DFT results

AlMe2(OiPr) adsorbed on bare monoclinic HfO2(001) (coverage 0.95 per nm², reacted: split into AlC4H10O (on Hf and O) and CH3 (on Hf), 1 Al-C bond opened) was studied in RPBE-D3//r2SCAN+rVV10 (remark: not checked against measurements; counts from the monomer, though the vapour can be largely dimers; the surface is metastable, as it has a lower form; other products may be lower), where its energy change on reactive adsorption of the gas-phase molecule (negative if exothermic) equals -3.55 eV.
Within ωB97M-V//r2SCAN+rVV10, adsorbed AsH₃ on a bare β-Si₃N₄ (0001) surface (coverage 0.67 per nm², reacted: split into AsH (on N and Si), H (on Si) and H (on N), 2 As-H bonds opened) (remark: not checked against measurements; the surface is metastable, as it has a lower form; other products may be lower) is found to have an energy change on reactive adsorption of the gas-phase molecule (negative if exothermic) of -3.72 eV.
Within r2SCAN+rVV10, trisilylamine adsorbed on bare bixbyite In2O3(111) (coverage 0.56 per nm², reacted: split into Si3NH7 (on In and O), H (on O) and H (on In), 2 Si-H bonds opened) (remark: not checked against measurements; electrons probably enter the slab's conduction band, so it's sensitive to the cell and method; other products may be lower) is found to have an energy change on reactive adsorption of the gas-phase molecule (negative if exothermic) of -3.06 eV.
GeH₄/chlorinated rutile-TiO₂(110) (Cl_t 2.6 nm⁻², Cl_br 2.6 nm⁻²) (coverage 0.87 per nm², reacted: split into GeH2 (on Cl and O) and H2 (unbound), 2 Ge-H bonds opened and 1 H-H bond formed) was studied in r2SCAN+rVV10 (remark: not checked against measurements; depends on the slab's thickness; other products may be lower), where its energy change on reactive adsorption of the gas-phase molecule (negative if exothermic) equals -0.63 eV.